compound  symmetry  system  theory  remark  result
wurtzite GaN  P63mc  Li on Ga's site next to Mg on Ga's site, in its lowest form at each charge  DD-r²SCAN  the pair may not be bound; not checked against measurements  relaxation volume (charge -2, Fermi level at the valence band top) 5.6 Å³; relaxation volume (charge -2, Fermi level at the conduction band bottom) -6.4 Å³; slope of the formation energy with tensile biaxial strain in the (001) plane (charge -2, Fermi level at the valence band top) -121 meV/%; slope of the formation energy with tensile strain under uniaxial stress along [100] (charge -2, Fermi level at the valence band top, minimum over orientations) -41 meV/%; slope of the formation energy with tensile strain under uniaxial stress along [100] (charge -2, Fermi level at the valence band top, maximum over orientations) -39 meV/%
m-HfO2  -  complex formed by Sc incorporated on the Hf sublattice and Ta incorporated on the Hf sublattice, ground-state configuration in each charge state  HSE  not checked against measurements  relaxation volume (charge 0) -3.7 Å³; slope of the formation energy with tensile biaxial strain in the (001) plane (charge 0) 72 meV/%; slope of the formation energy with tensile strain under uniaxial stress along [100] (charge 0) 19 meV/%
monoclinic Ga2O3  -  complex formed by Fe incorporated on the Ga sublattice and Zr incorporated on the Ga sublattice, ground-state configuration in each charge state  DD-r²SCAN  not checked against measurements  relaxation volume (charge +1, Fermi level at the valence band top) 10.5 Å³; relaxation volume (charge +1, Fermi level at the conduction band bottom) 17.6 Å³
GaAs  -  complex formed by Mg incorporated on the Ga sublattice and S incorporated on the As sublattice, ground-state configuration in each charge state  r²SCAN  -  relaxation volume (charge 0) 2.6 Å³; slope of the formation energy with tensile biaxial strain in the (001) plane (charge 0) -13 meV/%; slope of the formation energy with tensile strain under uniaxial stress along [110] (charge 0, minimum over orientations) -8 meV/%; slope of the formation energy with tensile strain under uniaxial stress along [110] (charge 0, maximum over orientations) -5 meV/%
cubic Sc2O3  Ia-3, No. 206  complex formed by F incorporated on the O sublattice and Zr incorporated on the Sc sublattice, ground-state configuration in each charge state  DD-r²SCAN  not checked against measurements  relaxation volume (charge +1, Fermi level at the valence band top) 5.0 Å³; relaxation volume (charge +1, Fermi level at the conduction band bottom) 6.3 Å³
hexagonal La2O3  P-3m1, No. 164  complex formed by Al incorporated on the La sublattice and Zr incorporated on the La sublattice, ground-state configuration in each charge state  HSE  not checked against measurements  relaxation volume (charge +1, Fermi level at the valence band top) -8.4 Å³; relaxation volume (charge +1, Fermi level at the conduction band bottom) -7.6 Å³; slope of the formation energy with tensile biaxial strain in the (001) plane (charge +1, Fermi level at the valence band top) 374 meV/%; slope of the formation energy with tensile strain under uniaxial stress along [100] (charge +1, Fermi level at the valence band top, minimum over orientations) 58 meV/%; slope of the formation energy with tensile strain under uniaxial stress along [100] (charge +1, Fermi level at the valence band top, maximum over orientations) 67 meV/%
Ge  -  complex formed by a substitutional In dopant and a lattice vacancy, ground-state configuration in each charge state  DD-r²SCAN  -  relaxation volume (charge 0) -15.9 Å³; slope of the formation energy with tensile biaxial strain in the (001) plane (charge 0, minimum over orientations) 77 meV/%; slope of the formation energy with tensile biaxial strain in the (001) plane (charge 0, maximum over orientations) 104 meV/%; slope of the formation energy with tensile strain under uniaxial stress along [110] (charge 0, minimum over orientations) -26 meV/%; slope of the formation energy with tensile strain under uniaxial stress along [110] (charge 0, maximum over orientations) 102 meV/%
monoclinic ZrO2  P21/c, No. 14  complex formed by Ca incorporated on the Zr sublattice and an O-site vacancy, ground-state configuration in each charge state  DD-r²SCAN  not checked against measurements  relaxation volume (charge -2, Fermi level at the valence band top) 8.4 Å³; relaxation volume (charge -2, Fermi level at the conduction band bottom) 7.7 Å³; slope of the formation energy with tensile biaxial strain in the (001) plane (charge -2, Fermi level at the valence band top) -145 meV/%; slope of the formation energy with tensile strain under uniaxial stress along [100] (charge -2, Fermi level at the valence band top) -115 meV/%
MgO  -  complex formed by B incorporated on the Mg sublattice and Li incorporated on the Mg sublattice, ground-state configuration in each charge state  DD-r²SCAN  not checked against measurements  relaxation volume (charge -1, Fermi level at the valence band top) 0.9 Å³; relaxation volume (charge -1, Fermi level at the conduction band bottom) -9.4 Å³
VSi2  P6222  He migration by the interstitial mechanism, at the highest saddle for diffusion in three dimensions, He next to 1 V and 2 Si  r²SCAN  rough, from a coarse k-mesh  relaxation volume 9.8 Å³
ZnSe  -  complex formed by N incorporated on the Se sublattice and a Se-site vacancy, ground-state configuration in each charge state  r²SCAN  not checked against measurements  relaxation volume (charge +1, Fermi level at the valence band top) -9.1 Å³; relaxation volume (charge +1, Fermi level at the conduction band bottom) 1.4 Å³; slope of the formation energy with tensile biaxial strain in the (001) plane (charge +1, Fermi level at the valence band top, minimum over orientations) 6 meV/%; slope of the formation energy with tensile biaxial strain in the (001) plane (charge +1, Fermi level at the valence band top, maximum over orientations) 43 meV/%; slope of the formation energy with tensile strain under uniaxial stress along [110] (charge +1, Fermi level at the valence band top, minimum over orientations) -12 meV/%; slope of the formation energy with tensile strain under uniaxial stress along [110] (charge +1, Fermi level at the valence band top, maximum over orientations) 23 meV/%
rhombohedral AlLaO3  R-3c, No. 167  complex formed by Hf incorporated on the Al sublattice and H at an interstitial site, ground-state configuration in each charge state  HSE  rough, as the host's stress is far from linear; not checked against measurements  relaxation volume (charge +1, Fermi level at the valence band top) 19.8 Å³; relaxation volume (charge +1, Fermi level at the conduction band bottom) 18.4 Å³
CoSi  P213, No. 198  one extra Si atom, on a Co site, having kicked out the Co atom  r²SCAN  -  relaxation volume (216-site supercell) 20.8 Å³; distance from the defect atom to the nearest Co atom 2.04 Å; Bader charge of the Si defect atom 0.73 e
BN  F-43m, No. 216  Sb at an interstitial site, most stable configuration on the diffusion path  HSE  depends on the cell's size; a rival form or path lies close; not checked against measurements  relaxation volume (charge +3, Fermi level at the valence band top) 23.9 Å³; relaxation volume (charge +3, Fermi level at the conduction band bottom) 25.5 Å³
4H-SiC  -  complex formed by C on the Si site and Si on the C site, ground-state configuration in each charge state  r²SCAN  not checked against measurements  relaxation volume (charge +1, Fermi level at the valence band top) 4.1 Å³; relaxation volume (charge +1, Fermi level at the conduction band bottom) 4.5 Å³; slope of the formation energy with tensile biaxial strain in the (001) plane (charge +1, Fermi level at the valence band top) -99 meV/%; slope of the formation energy with tensile strain under uniaxial stress along [100] (charge +1, Fermi level at the valence band top, minimum over orientations) -72 meV/%; slope of the formation energy with tensile strain under uniaxial stress along [100] (charge +1, Fermi level at the valence band top, maximum over orientations) 24 meV/%
bixbyite In2O3  Ia-3, No. 206  complex formed by Mo incorporated on the In sublattice and an O interstitial, ground-state configuration in each charge state  HSE  an unsure charge correction; not checked against measurements  relaxation volume (charge +3, Fermi level at the valence band top) 6.9 Å³; relaxation volume (charge +3, Fermi level at the conduction band bottom) 24.7 Å³
GaP  -  Ni incorporated on the Ga sublattice, ground-state configuration in each charge state  HSE  not checked against measurements  relaxation volume (charge -1, Fermi level at the valence band top) -4.1 Å³; relaxation volume (charge -1, Fermi level at the conduction band bottom) -0.9 Å³; slope of the formation energy with tensile biaxial strain in the (001) plane (charge -1, Fermi level at the valence band top) 26 meV/%; slope of the formation energy with tensile strain under uniaxial stress along [110] (charge -1, Fermi level at the valence band top, minimum over orientations) -2 meV/%; slope of the formation energy with tensile strain under uniaxial stress along [110] (charge -1, Fermi level at the valence band top, maximum over orientations) 27 meV/%
fluorite CaF2  -  complex formed by Y incorporated on the Ca sublattice and a F-site vacancy, ground-state configuration in each charge state  DD-r²SCAN  not checked against measurements  relaxation volume (charge -1, Fermi level at the valence band top) 9.2 Å³; relaxation volume (charge -1, Fermi level at the conduction band bottom) -2.2 Å³
theta-Al2O3  C2/m, No. 12  complex formed by Ga incorporated on the Al sublattice and N incorporated on the O sublattice, ground-state configuration in each charge state  DD-r²SCAN  not checked against measurements  relaxation volume (charge +1, Fermi level at the valence band top) 6.0 Å³; relaxation volume (charge +1, Fermi level at the conduction band bottom) 13.2 Å³; slope of the formation energy with tensile biaxial strain in the (001) plane (charge +1, Fermi level at the valence band top) -276 meV/%; slope of the formation energy with tensile strain under uniaxial stress along [100] (charge +1, Fermi level at the valence band top) -153 meV/%
α-quartz SiO2  P3221, No. 154  complex formed by S incorporated on the O sublattice and a Si-site vacancy, ground-state configuration in each charge state  HSE  depends on the cell's size; not checked against measurements  relaxation volume (charge 0) -25.4 Å³; slope of the formation energy with tensile biaxial strain in the (001) plane (charge 0) 9 meV/%; slope of the formation energy with tensile strain under uniaxial stress along [100] (charge 0, minimum over orientations) -80 meV/%; slope of the formation energy with tensile strain under uniaxial stress along [100] (charge 0, maximum over orientations) 60 meV/%
AlRu  Pm-3m, No. 221  rearranged defect that started as N on the Al site  r²SCAN  a host atom left its site as it relaxed  relaxation volume (216-site supercell) 7.0 Å³; distance from the defect atom to the nearest Al atom 1.87 Å; distance from the N defect atom to the center of the site where it began 1.52 Å; Bader charge of the N defect atom -1.37 e
AuAl2  Fm-3m  Ar trapped at a vacancy of Au, Ar next to 8 Al  r²SCAN  rough, from a coarse k-mesh  relaxation volume 19.2 Å³
MoP  P-6m2, No. 187  C bound to the P vacancy, C at a site neighboring 6 Mo  r²SCAN  rough, from a coarse k-mesh  relaxation volume -7.9 Å³
ZnO  -  complex formed by Ga incorporated on the Zn sublattice and a Zn-site vacancy, ground-state configuration in each charge state  HSE  not checked against measurements  relaxation volume (charge 0) 1.7 Å³; slope of the formation energy with tensile biaxial strain in the (001) plane (charge 0) -7 meV/%; slope of the formation energy with tensile strain under uniaxial stress along [100] (charge 0, minimum over orientations) -6 meV/%; slope of the formation energy with tensile strain under uniaxial stress along [100] (charge 0, maximum over orientations) 1 meV/%